First-principles data

When a neutral C vacancy (V_C) in Ti4CN3 [P2/c] (C-rich conditions) is calculated with r²SCAN, the formation energy is 1.48 eV.
When a substitutional Cl impurity at the O site (Cl_O) in dimagnesium diborate [P-1] (2i position, fractional coordinates 0.27, 0.72, 0.51) is calculated with r2SCAN with HSE06 band edges, the transition level above valence band (+1/-1) is 4.69 eV and the transition level below conduction band (+1/-1) is 2.48 eV.
When the (010) α-zinc metaphosphate surface [C2/c] (terminated by 2 O, with Zn beneath, from the bulk band edges) is calculated with r²SCAN, the ionization energy is 10.16 eV.
When Se on Mo's site in MoSeS [P-3m1] is calculated with HSE, the transition level above valence band (0/-1) is 0.65 eV and the transition level below conduction band (0/-1) is 0.65 eV.
When a neutral F vacancy (V_F) in AgBaSeF [P4/nmm] (F-rich conditions) is calculated with r²SCAN, the formation energy is 6.49 eV.
We ran DD-RSH-CAM on a substitutional La impurity at the Ca site (La_Ca) in CaSrTeSe [R3m] and found that its transition level above valence band (+1/0) is 2.66 eV and its transition level below conduction band (+1/0) is 0.25 eV.
When In vacancy in YMgInS4 [Imma] (in the growth that favours it most) is calculated with r2SCAN with HSE06 band edges, the formation energy with Fermi level at valence band top (charge -3) is 6.91 eV.
When the (010) Fe7P6O24 surface [P-1] (terminated by O (out of FeO3), with FeO2 (out of FeO3) and P beneath) is calculated with r2SCAN+U, the moment within spheres of topmost atoms (Fe) is 3.80 μB.
When a substitutional P impurity at the Si site (P_Si) in YBaKSi2O7 [P2_1/c] (4e site (0.33, 0.73, 0.38)) is calculated with r2SCAN with HSE06 band edges, the transition level above valence band (+1/-1) is 5.10 eV and the transition level below conduction band (+1/-1) is 1.39 eV.
When F on Se's site in InSbSe [Pm] (site 1b at 0.08 0.5 0.81, in the growth that favours it most) is calculated with r2SCAN+rVV10 with HSE06 band edges, the formation energy with Fermi level at valence band top (charge +1) is 0.60 eV, the formation energy with Fermi level at valence band top (charge 0) is 1.61 eV and the formation energy with Fermi level at valence band top (charge -1) is 2.32 eV.
We ran r²SCAN on the (103) HgCuAgGeS4 surface [I-4] (S-terminated, with Ge beneath and, on the other side, Ag-terminated, with S beneath) and found that its mean surface energy is 0.40 J/m² and its mean tensile surface stress averaged over directions is 0.3 N/m.
We ran r2SCAN+U on the (010) chromium(III) metaphosphate surface [P2_1/c] (O-terminated, with PO beneath, from the bulk band edges) and found that its ionization energy is 8.50 eV.